HSE06-D3(BJ)//r2SCAN+rVV10 run on amorphous Si3N4 with 4.3 NH2 and 4.3 NH per nm², reaction N-H* + Ru(EtCp)2 → N-Ru(EtCp)* + EtCpH (Ru(EtCp)2 = bis(ethylcyclopentadienyl)ruthenium) at a full inhibitor layer of 1,2,4-triazole (bound by triazole + NH2* → C2H2N3* + NH3; 3.4 per nm²), less one molecule per cell,, 1.16 nm² cell (remark: not checked against measurements; its edge-sharing tetrahedra may be unusually reactive; one patch of a glass that a learned potential made; the slab has a lower form) finished: transition-state energy (relative to the separated reactants) = 2.23 eV, activation barrier (from the adsorbed state) = 3.36 eV, shift of the transition-state energy by the inhibitor (inhibited less uninhibited surface, each at its best site) = 0.55 eV, reaction energy (from the separated reactants to the adsorbed products) = 1.28 eV, reaction energy (from the separated reactants to the separated products) = 1.93 eV
r2SCAN+rVV10 run on w-AlN with 6.25% Hf and 2.08% compensating vacancies on the cation sublattice, (0001) film, in-plane biaxial strain 0%, a single quasi-random Al44Hf3N48 configuration (remark: not checked against measurements) finished: static permittivity perpendicular to c (at fixed strain) = 8.25, static permittivity along c (at fixed strain) = 10.02
DFT-r2SCAN run on low-density a-InGaZnO4 (ρ = 5.53 g/cm³), O atom (bonded to 3 In; 2.63 Å from the defect) at an O vacancy holding one H (charge -1; as H on metal; the missing O was bonded to 2 In and 1 Zn; nearest metals Zn at 1.7 Å, In at 1.7 Å, In at 2.3 Å, Zn at 3.2 Å and In at 3.3 Å) (remark: such values missed their lab check; a learned potential made the glass; metals trap two of the electrons, and in HSE06 such forms are almost never as stable as charge +1; the sign means little, as η is near 1) finished: quadrupole coupling C_Q of ¹⁷O = 3.41 MHz, field-gradient asymmetry η = 0.92
HSE06 ΔSCF on r2SCAN+rVV10 geometries run on clean (-111) face of ZrO2 in the monoclinic phase, O atom (bonded to H and C, and to Zr of the surface; donating an H bond to O) of intact adsorbed acetylacetone (enol), surface coverage 0.75 nm⁻² (remark: not checked against measurements; at best metastable, as a reacted form is lower) finished: core-level O 1s binding-energy shift (relative to O bonded to H and C in gaseous Hacac) = -0.84 eV
PBEsol ΔSCF on r2SCAN+rVV10 geometries run on amorphous Al2O3 with 7.2 F per nm², Si atom (bonded to 2 H and 2 Cl) of intact adsorbed SiH2Cl2, coverage 0.90 per nm² (remark: not checked against measurements; one small patch, and a learned potential made the glass; the surface is metastable, as it has a lower form) finished: core-level Si 2p3/2 binding-energy shift (relative to Si bonded to 2 H and 2 Cl in gaseous SiH2Cl2) = 0.01 eV
DFT-r2SCAN run on amorphous phase of In-Ga-Zn-O with 2:1:2 cation stoichiometry, O atom (bonded to 4 In at 2.14 to 2.28 Å), defect-free quenched configuration #4 (remark: such values missed their lab check; a learned potential made the glass) finished: quadrupole coupling C_Q of ¹⁷O = -1.95 MHz, field-gradient asymmetry η = 0.38
DFT-r2SCAN run on Os [P6_3/mmc], free-standing wire, 2.12 nm across and running along [2-1-10],, 69 atoms/cell finished: share of the bulk's bonds lost in the ideal cut (bonds of up to 3.21 Å) = 11 %, share of undercoordinated atoms in the ideal cut = 38 %
DFT-r2SCAN run on NbAs [I4_1md], freestanding (112) thin film (t = 1.13 nm), 10-atomic-layer slab, asymmetrically terminated, topmost layer Nb (remark: magnetic here, unlike the bulk, perhaps spuriously; functionals differ widely on its moments) finished: density of states at the Fermi level = 0.207 states/(eV atom)